## Sb in place of Si at the CSL interface of tetragonal MoSi₂(110) with body-centered cubic Ta(110), area per solute 1.06 nm², surface cell ratio 3:7, relative rotation 24.7°, residual Ta strain 1.4% / -3.1%
r²SCAN results
remark: not checked against measurements; an idealized interface, with no sites tried inside the Ta; the conductor would break within itself first
surface segregation energy of a substitutional solute from bulk MoSi₂ onto the MoSi₂ fracture surface (< 0 when bound): -2.60 eV

## W occupying Mo sites at the coincidence-lattice interface of tetragonal MoSi₂(110) against Ti-terminated TiN(111), 0.71 nm² of interface per solute atom, surface cell ratio 4:9, relative rotation 0.1°, residual TiN strain 0.9% / 0.6%
r²SCAN results
remark: not checked against measurements; an idealized interface, with no sites tried inside the TiN; the conductor would break within itself first
E_seg at the TiN fracture surface vs. a bulk MoSi₂ substitutional site (negative = bound): 4.10 eV